Calculated properties

GGA-PBEsol predicts that Ta2CrC2 [R-3m] (spins ferromagnetic) has a volume of 11.6 Å³ per atom.

PBE+D3(BJ) predicts that 2H-WSSe has a volume of 18.6 Å³ per atom.

GGA-PBEsol gives TiGeSi [F222, #22] (uniaxial strain ε = +3% along [100]) a volume of 15.0 Å³ per atom.

DFT-LDA gives RbInCuN2 [P-4m2, #115] a volume of 18.6 Å³ per atom.

PET-OMAD-S (machine-learned potential) predicts that Pb6S3SeTe2 [C2/m, #12] (biaxially strained by +1% in the (100) plane) has a volume of 29.0 Å³ per atom.

MACE-MPA-0 (machine-learned potential) predicts that Ca2CuSbO4 [P4/mmm, #123] has a volume of 14.2 Å³ per atom.

PET-MAD-S 1.6 (machine-learned potential) predicts that AgCuGa2Se4 [I-4, #82] (biaxially strained by -1% in the (001) plane) has a volume of 23.2 Å³ per atom.

MACE-MPA-0 (machine-learned potential) predicts that ordered RuGe0.5Si0.5 [Pmn21, #31] (biaxially strained by +0.5% in the (001) plane) has a volume of 14.5 Å³ per atom.

DFT-LDA gives NbRe3S6Se2 [P3m1] a volume of 17.3 Å³ per atom.

r²SCAN gives Bi2TiAlO6 [R3] a volume of 11.8 Å³ per atom.

DFT-LDA gives CdZnO2 [P3m1] (at 5 GPa) a volume of 13.0 Å³ per atom.

GGA-PBE predicts that GaAl2As3 [P-3m1, #164] has a volume of 19.0 Å³ per atom.

MS2 gives ordered Sc0.5Ga0.5N [Pmmn, #59] a volume of 10.5 Å³ per atom.

GGA-PBEsol gives NbMoN2 [R-3m, #166] a volume of 10.2 Å³ per atom.

GGA-PBE predicts that Ba2AlVSe6 [P4/mmm, #123] has a volume of 25.6 Å³ per atom.

PET-OMAD-S (machine-learned potential) predicts that Ti2TaNbN4 [R3m, #160] (biaxially strained by -0.8% in the (0001) plane) has a volume of 9.8 Å³ per atom.